Computed values

We ran transition-state theory on rev-vdW-DF2//r2SCAN+rVV10 on MoCl5 adsorbed on a full inhibitor layer of 3-hexyne (bound by hexyne + H* → C6H11*; 2.5 per nm²) on a-HfO2 with a surface OH coverage of 6.7 per nm² (simulation cell cross-section 1.19 nm²) (remark: not checked against measurements; one patch of a glass that a learned potential made; the adsorbed precursor is ionized, so this holds only at about one per cell; with estimated vibrations) and found that its activation energy of non-dissociative desorption at 400 °C (Arrhenius) is 0.55 eV, its base-10 logarithm of the rate constant for desorption of the intact molecule in s⁻¹ at 250 °C is 11.3, its base-10 logarithm of the rate constant for desorption of the intact molecule in s⁻¹ at 400 °C is 12.5 and its base-10 logarithm of the rate constant for desorption of the intact molecule in s⁻¹ at 550 °C is 13.2.
When tricarbonyl(1,3-cyclohexadiene)ruthenium adsorbed on a full inhibitor layer of acetic acid (bound by AcOH + OH* → C2H3O2* + H2O; 3.4 per nm²) on a-SiO2 with a surface OH coverage of 4.1 per nm² (simulation cell cross-section 1.45 nm²) is calculated with transition-state theory on optB88-vdW//r2SCAN+rVV10 (remark: not checked against measurements; one patch of a glass that a learned potential made; the slab has a lower form; with estimated vibrations), the activation energy of non-dissociative desorption at 250 °C (Arrhenius) is 0.83 eV, the base-10 logarithm of the rate constant for desorption of the intact molecule in s⁻¹ at 150 °C is 8.2, the base-10 logarithm of the rate constant for desorption of the intact molecule in s⁻¹ at 250 °C is 10.1 and the base-10 logarithm of the rate constant for desorption of the intact molecule in s⁻¹ at 350 °C is 11.4.
We ran transition-state theory on r2SCAN+rVV10 on (cyclopentadienyl)tris(dimethylamido)hafnium adsorbed on a full inhibitor layer of 2,2,6,6-tetramethyl-3,5-heptanedione (enol) (bound by Hthd + NH2* → C11H19O2* + NH3; 1.7 per nm²), less one molecule per cell, on amorphous Si3N4 surface with 4.3 NH2 nm⁻² and 4.3 NH nm⁻² (simulation cell cross-section 1.16 nm²) (remark: not checked against measurements; one patch of a glass that a learned potential made; the reference layer relaxed to a lower form; the slab has a lower form; with estimated vibrations) and found that its activation energy of non-dissociative desorption at 250 °C (Arrhenius) is 0.82 eV, its log10 of the pre-exponential for desorption of the adsorbed molecule without reaction, in s⁻¹, at 250 °C is 19.1, its base-10 logarithm of the rate constant for desorption of the intact molecule in s⁻¹ at 150 °C is 9.3, its base-10 logarithm of the rate constant for desorption of the intact molecule in s⁻¹ at 250 °C is 11.2 and its base-10 logarithm of the rate constant for desorption of the intact molecule in s⁻¹ at 350 °C is 12.4.
We ran transition-state theory on r2SCAN+rVV10 on Mo(C6H6)2 adsorbed on a full inhibitor layer of aniline (bound by aniline → C6H6N* + ½ H2; 2.0 per nm²) on pristine W(110) (simulation cell cross-section 1.48 nm²) (remark: not checked against measurements; a structure isn't fully relaxed; with estimated vibrations) and found that its activation energy of non-dissociative desorption at 250 °C (Arrhenius) is 0.81 eV, its log10 of the pre-exponential for desorption of the adsorbed molecule without reaction, in s⁻¹, at 250 °C is 16.4, its base-10 logarithm of the rate constant for desorption of the intact molecule in s⁻¹ at 150 °C is 6.8, its base-10 logarithm of the rate constant for desorption of the intact molecule in s⁻¹ at 250 °C is 8.6 and its base-10 logarithm of the rate constant for desorption of the intact molecule in s⁻¹ at 350 °C is 9.9.
When bis(ethylcyclopentadienyl)ruthenium adsorbed on a full inhibitor layer of acetic acid (bound by AcOH + OH* → C2H3O2* + H2O; 4.5 per nm²) on hydroxylated ZrO2(-111) in the monoclinic phase, with 4.5 bridging OH/nm² (simulation cell cross-section 1.33 nm²) is calculated with transition-state theory on optB88-vdW//r2SCAN+rVV10 (remark: not checked against measurements; with estimated vibrations), the activation energy of non-dissociative desorption at 250 °C (Arrhenius) is 1.03 eV, the base-10 logarithm of the rate constant for desorption of the intact molecule in s⁻¹ at 150 °C is 6.0, the base-10 logarithm of the rate constant for desorption of the intact molecule in s⁻¹ at 250 °C is 8.4 and the base-10 logarithm of the rate constant for desorption of the intact molecule in s⁻¹ at 350 °C is 9.9.
We ran transition-state theory on rev-vdW-DF2//r2SCAN+rVV10 on MoCl5 adsorbed on a full inhibitor layer of hexanethiol (bound by HexSH → C6H13S* + ½ H2; 5.6 per nm²), less one molecule per cell, on bare TiN(100) surface (simulation cell cross-section 1.78 nm²) (remark: not checked against measurements; the adsorbed precursor is ionized, so this holds only at about one per cell; with estimated vibrations) and found that its activation energy of non-dissociative desorption at 400 °C (Arrhenius) is 0.79 eV, its base-10 logarithm of the rate constant for desorption of the intact molecule in s⁻¹ at 250 °C is 9.2, its base-10 logarithm of the rate constant for desorption of the intact molecule in s⁻¹ at 400 °C is 10.9 and its base-10 logarithm of the rate constant for desorption of the intact molecule in s⁻¹ at 550 °C is 12.0.
When HfCl4 adsorbed on a full inhibitor layer of 1,2,4-triazole (bound by triazole → C2H3N3*; 3.8 per nm²), less one molecule per cell, on pristine Ru(0001) (simulation cell cross-section 1.57 nm²) is calculated with transition-state theory on optB88-vdW//r2SCAN+rVV10 (remark: not checked against measurements; with estimated vibrations), the activation energy of non-dissociative desorption at 250 °C (Arrhenius) is 2.27 eV, the base-10 logarithm of the rate constant for desorption of the intact molecule in s⁻¹ at 150 °C is -9.5, the base-10 logarithm of the rate constant for desorption of the intact molecule in s⁻¹ at 250 °C is -4.3 and the base-10 logarithm of the rate constant for desorption of the intact molecule in s⁻¹ at 350 °C is -0.8.
We ran transition-state theory on r2SCAN+rVV10 on dicarbonyl(methylcyclopentadienyl)(nitrosyl)molybdenum adsorbed on bare C54-phase TiSi2(001) (simulation cell cross-section 1.57 nm²) (remark: not checked against measurements; the adsorbed molecule has a nearly broken bond; the slab has a lower form) and found that its activation energy of non-dissociative desorption at 250 °C (Arrhenius) is 4.59 eV, its log10 of the pre-exponential for desorption of the adsorbed molecule without reaction, in s⁻¹, at 250 °C is 22.2, its base-10 logarithm of the rate constant for desorption of the intact molecule in s⁻¹ at 150 °C is -32.5, its base-10 logarithm of the rate constant for desorption of the intact molecule in s⁻¹ at 250 °C is -22.0, its base-10 logarithm of the rate constant for desorption of the intact molecule in s⁻¹ at 350 °C is -14.9 and its base-10 logarithm of the rate constant for desorption of the intact molecule in s⁻¹ at 450 °C is -9.8.
When bis(ethylbenzene)molybdenum adsorbed on a full inhibitor layer of aniline (bound by aniline → C6H6N* + ½ H2; 2.6 per nm²) on pristine Mo(110) (simulation cell cross-section 1.54 nm²) is calculated with transition-state theory on rev-vdW-DF2//r2SCAN+rVV10 (remark: not checked against measurements; a structure isn't fully relaxed; with estimated vibrations), the activation energy of non-dissociative desorption at 250 °C (Arrhenius) is 0.69 eV, the base-10 logarithm of the rate constant for desorption of the intact molecule in s⁻¹ at 150 °C is 10.2, the base-10 logarithm of the rate constant for desorption of the intact molecule in s⁻¹ at 250 °C is 11.8 and the base-10 logarithm of the rate constant for desorption of the intact molecule in s⁻¹ at 350 °C is 12.8.
We ran transition-state theory on optB88-vdW//r2SCAN+rVV10 on bis(ethylcyclopentadienyl)ruthenium adsorbed on a full inhibitor layer of methanethiol (bound by MeSH → CH3S* + ½ H2; 6.1 per nm²) on pristine Cu(111) (simulation cell cross-section 1.48 nm²) (remark: not checked against measurements; with estimated vibrations) and found that its activation energy of non-dissociative desorption at 250 °C (Arrhenius) is 0.86 eV, its base-10 logarithm of the rate constant for desorption of the intact molecule in s⁻¹ at 150 °C is 8.0, its base-10 logarithm of the rate constant for desorption of the intact molecule in s⁻¹ at 250 °C is 10.0 and its base-10 logarithm of the rate constant for desorption of the intact molecule in s⁻¹ at 350 °C is 11.3.
When tetrakis(tert-butoxo)hafnium adsorbed on a-Al2O3 with a surface OH coverage of 7.2 per nm² (simulation cell cross-section 2.22 nm²) is calculated with transition-state theory on HSE06-D3(BJ)//r2SCAN+rVV10 (remark: not checked against measurements; includes a surface proton's move; one patch of a glass that a learned potential made; the slab has a lower form), the activation energy of non-dissociative desorption at 250 °C (Arrhenius) is 2.03 eV, the base-10 logarithm of the rate constant for desorption of the intact molecule in s⁻¹ at 150 °C is 0.8, the base-10 logarithm of the rate constant for desorption of the intact molecule in s⁻¹ at 250 °C is 5.4, the base-10 logarithm of the rate constant for desorption of the intact molecule in s⁻¹ at 350 °C is 8.5 and the base-10 logarithm of the rate constant for desorption of the intact molecule in s⁻¹ at 450 °C is 10.8.